Simulation summary

With r2SCAN+rVV10, we obtain for a surface Hf atom (bonded to 6 O, and to O of the adsorbate; 1.5 Å below the adsorbate-free surface's top heavy atom) beside the adsorbed product of the step O-ZnEt* + H2O → O-Zn(OH)* + C2H6 (earlier: ZnEt2 binds at O-H and loses Et as C2H6) on hydroxylated monoclinic HfO2(-111), with 2.3 terminal OH and 2.3 bridging OH per nm² (coverage 0.76 per nm²) (remark: the product may have lower forms) a distance from Hf to its nearest bonded O neighbour of 2.06 Å, a distance from Hf to its farthest bonded O neighbor of 2.30 Å and a bond length between surface Hf and adsorbate O of 2.22 Å. Calculations on a Hf atom (bonded to 4 O, and to O of the surface) of intact adsorbed Hf(OtBu)4 on O-precovered Ru(0001) (0.25 ML, hcp sites, 2×2) (adsorbed at a surface density of 0.57 × 10¹⁴ per cm²) with r2SCAN+rVV10 (remark: a bond of the surface opens) yield a distance from Hf to its nearest bonded O neighbour of 1.93 Å, a distance from Hf to its farthest bonded O neighbor of 2.21 Å, an adsorbate–surface Hf–O bond length of 2.17 Å and a height h above the top non-H atom of the adsorbate-free slab of 1.7 Å.